First-principles data

compound & case & method & remark & result \\
\hline
monoclinic HfO$_2$($\bar{1}$11) hydroxylated to 2.3 terminal OH/nm² and 2.3 bridging OH/nm² & reaction O-H* + BBr3 → O-BBr2* + HBr (first ligand exchange), computational cell spanning 1.31 nm^2 & RPBE//r2SCAN+rVV10 & r2SCAN+rVV10 missed its lab check on barriers; a higher saddle may lie on the way; a lower path may exist; the products lie above the transition state; the saddle covers only a later part of the step & activation barrier (from the start of the path) 0.41 eV; transition-state energy (relative to the separated reactants) -0.60 eV \\
AlN(0001) bearing 0.75 F per topmost Al & etch step *AlF + HF(g) → *AlF-F + H (on 1 N) (HF splitting its H-F bond), at a site with one Al that starts bonded to F at 1.67, N at 1.91, N at 1.93 and N at 1.93 Å, 1.00 nm² cell & r2SCAN+rVV10 & not checked against measurements; a higher saddle may lie on the way; the polar slab has an unscreened field; the saddle covers only a later part of the step & activation barrier (from the adsorbed state) 1.21 eV; transition-state energy (relative to the separated reactants) -0.35 eV \\